First-principles data

r²SCAN gives bismuth substituting for zinc in wurtzite ZnO (P6₃mc) (net charge +1 e) an on-site force constant of Bi (softest direction) of 16.6 eV/Å², an on-site force constant of Bi (intermediate direction) of 18.0 eV/Å² and an on-site force constant of Bi (stiffest direction) of 18.0 eV/Å². r²SCAN gives bismuth substituting for aluminum in wurtzite AlN (P6₃mc) (net charge +2 e) an on-site force constant of Bi (softest direction) of 27.5 eV/Å², an on-site force constant of Bi (intermediate direction) of 31.4 eV/Å² and an on-site force constant of Bi (stiffest direction) of 31.4 eV/Å². HSE predicts that Bi on Mg's site in MgO (Fm-3m) (charge +1) has an on-site force constant of Bi (in any direction) of 22.6 eV/Å².